First-principles data

compound  space group  theory  result
ScZrCu₂Sn₂  P3m1, trigonal  DFT (r2SCAN)  Sc 3d PDOS at EF (states/eV/Sc atom) 0.74; Zr 4d PDOS at EF (states/eV/Zr atom) 1.12; Cu 3d PDOS at EF (states/eV/Cu atom) 0.10; Sn 5s PDOS at EF (states/eV/Sn atom) 0.009; Sn 5p PDOS at EF (states/eV/Sn atom) 0.16
CaPdSn  Pnma  DFT (r2SCAN)  Ca 3d PDOS at EF (states/eV/Ca atom) 0.27; Pd 4d PDOS at EF (states/eV/Pd atom) 0.17; Sn 5s PDOS at EF (states/eV/Sn atom) 0.034; Sn 5p PDOS at EF (states/eV/Sn atom) 0.53
BaPdIn₄  Pmma, orthorhombic  DFT (r2SCAN)  Ba 5d PDOS at EF (states/eV/Ba atom) 0.31; Pd 4d PDOS at EF (states/eV/Pd atom) 0.17; In 5s PDOS at EF (states/eV/In atom) 0.093; In 5p PDOS at EF (states/eV/In atom) 0.24
Y2RhIrGa4  Amm2  DFT (r2SCAN)  Y 4d PDOS at EF (states/eV/Y atom) 0.80; Rh 4d PDOS at EF (states/eV/Rh atom) 0.54; Ir 5d PDOS at EF (states/eV/Ir atom) 0.57; Ga 4s PDOS at EF (states/eV/Ga atom) 0.046; Ga 4p PDOS at EF (states/eV/Ga atom) 0.45
La₂PtGe₃  Fmmm, orthorhombic  DFT (r2SCAN)  La 5d PDOS at EF (states/eV/La atom) 0.93; La 4f PDOS at EF (states/eV/La atom) 0.086; Pt 5d PDOS at EF (states/eV/Pt atom) 0.27; Ge 4s PDOS at EF (states/eV/Ge atom) 0.016; Ge 4p PDOS at EF (states/eV/Ge atom) 0.20
Am₆VO₁₂  R3̄, rhombohedral  DFT (r2SCAN)  Am 6d PDOS at EF (states/eV/Am atom) 0.041; Am 5f PDOS at EF (states/eV/Am atom) 1.11; V 3d PDOS at EF (states/eV/V atom) 0.73; O 2p PDOS at EF (states/eV/O atom) 0.12
Y3SnC  Pm-3m  DFT (r2SCAN)  Y 4d PDOS at EF (states/eV/Y atom) 0.67; Sn 5s PDOS at EF (states/eV/Sn atom) 0.003; Sn 5p PDOS at EF (states/eV/Sn atom) 0.022; C 2p PDOS at EF (states/eV/C atom) 0.048
La₄P₂TeSe  P2/m, monoclinic  r²SCAN+rVV10  La 5d PDOS at EF (states/eV/La atom) 0.64; La 4f PDOS at EF (states/eV/La atom) 0.093; P 3p PDOS at EF (states/eV/P atom) 0.060; Te 5s PDOS at EF (states/eV/Te atom) 0.002; Te 5p PDOS at EF (states/eV/Te atom) 0.075; Se 4p PDOS at EF (states/eV/Se atom) 0.063